formula & system & functional & remark & net GPC (N, 100 °C) [atoms/nm²] & net GPC (Ti, 100 °C) [atoms/nm²] & net GPC (N, 200 °C) [atoms/nm²] & net GPC (Ti, 200 °C) [atoms/nm²] & net GPC (N, 300 °C) [atoms/nm²] & net GPC (Ti, 300 °C) [atoms/nm²] \\
\hline
thermal ALD of TiN on N/Ti-terminated TiN(100) from Ti(N(CH3)2)3Cp, then N2H4 & doses: 10 Pa for 2 s then 100 Pa for 10 s, with 5 s purges & a mean-field microkinetic model on optB88-vdW//rev-vdW-DF2 (worse than guessing on published processes) & this model missed its lab check; the model lacks some of a nitride's states, so a lack of growth may be false; growth from the precursor alone may be false; the model has no sink for the precursor's carbon, so any that stays limits growth; no growth of TiN; that may be false, as this functional puts deposition too far uphill & 0.00 & 0.00 & 0.00 & 0.00 & 0.015 & 0.015 \\